We ran PBEsol on Zr$_4$Ta$_2$SiC$_4$ (space group #12) and found that its mean density of states in a window of roughly ±0.4 eV centred on E$_F$ is 0.332 states/eV per atom.

When Ru6CuRhAl16 (space group C2/m) (+3% biaxial strain in the (001) plane, other dimensions held) is calculated with r2SCAN, the mean density of states in a window of roughly ±0.4 eV centred on E$_F$ is 0.249 states/eV per atom, the strain-induced change in total energy is 27.98 meV per atom and the avg. in-plane stress (+ = tension) is 10.11 GPa.

When HfTi$_2$N$_3$ (space group #12) (-1% isotropic strain within the (010) plane) is calculated with LDA, the mean density of states in a window of roughly ±0.4 eV centred on E$_F$ is 0.367 states/eV per atom, the strain-induced change in total energy is 4.575 meV per atom and the avg. in-plane stress (+ = tension) is -7.732 GPa.

We ran WC on Ag$_2$CuNTe$_4$ (space group #82) and found that its mean density of states in a window of roughly ±0.4 eV centred on E$_F$ is 0.481 states/eV per atom.

When HfTi$_4$N (space group #15) (+2.4% isotropic strain within the (010) plane) is calculated with PBEsol, the mean density of states in a window of roughly ±0.4 eV centred on E$_F$ is 0.969 states/eV per atom, the strain-induced change in total energy is 11.16 meV per atom and the avg. in-plane stress (+ = tension) is 4.935 GPa.

When LaPt$_5$ (space group #160) is calculated with r2SCAN, the mean density of states in a window of roughly ±0.4 eV centred on E$_F$ is 0.908 states/eV per atom.

We ran r²SCAN+D3(BJ) on Ti4Te5S3 (space group Cm) and found that its mean density of states in a window of roughly ±0.4 eV centred on E$_F$ is 0.385 states/eV per atom.

When Fe$_6$Al$_5$Ge (space group #65) is calculated with SOGGA, the mean density of states in a window of roughly ±0.4 eV centred on E$_F$ is 1.069 states/eV per atom, the spin polarization ratio near the Fermi energy is -48.50 % and the maximum spin magnetic moment on a single atom is 0.710 Bohr magnetons.

When CoCuO$_4$ (space group #109) is calculated with rev-vdW-DF2, the mean density of states in a window of roughly ±0.4 eV centred on E$_F$ is 0.708 states/eV per atom, the spin polarization ratio near the Fermi energy is -22.90 % and the maximum spin magnetic moment on a single atom is 0.852 Bohr magnetons.

When Ni$_3$PdPt$_4$Pb$_4$ (space group #107) (+3% isotropic strain within the (100) plane) is calculated with TM, the mean density of states in a window of roughly ±0.4 eV centred on E$_F$ is 0.797 states/eV per atom.

When NbWMn₂ (space group #123) (ordered, space group P4/mmm, 33% unlike pairs) is calculated with EV93, the mean density of states in a window of roughly ±0.4 eV centred on E$_F$ is 1.098 states/eV per atom.

We ran PBEsol on BaV$_4$O$_9$ (space group #59) and found that its mean density of states in a window of roughly ±0.4 eV centred on E$_F$ is 0.452 states/eV per atom, its spin polarization ratio near the Fermi energy is 69.13 % and its maximum spin magnetic moment on a single atom is 1.176 Bohr magnetons.

We ran TASK on ZrNi$_8$ (space group #139) (FM state) and found that its mean density of states in a window of roughly ±0.4 eV centred on E$_F$ is 0.996 states/eV per atom, its spin polarization ratio near the Fermi energy is -69.68 % and its maximum spin magnetic moment on a single atom is 0.552 Bohr magnetons.

When La$_2$MnO$_4$ (space group #139) is calculated with r²SCAN-L, the mean density of states in a window of roughly ±0.4 eV centred on E$_F$ is 0.308 states/eV per atom, the spin polarization ratio near the Fermi energy is -50.95 % and the maximum spin magnetic moment on a single atom is 3.385 Bohr magnetons.

When Pt$_3$AuPd$_2$Cu$_6$ (space group #107) is calculated with r2SCAN (remark: doubtful: the average over energy may be far from the value at the Fermi level itself, and can even change the other way), the mean density of states in a window of roughly ±0.4 eV centred on E$_F$ is 0.709 states/eV per atom.

When Ta2IrAl3 (space group P63/mmc) (at 4 GPa) is calculated with r²SCAN-L, the mean density of states in a window of roughly ±0.4 eV centred on E$_F$ is 0.515 states/eV per atom.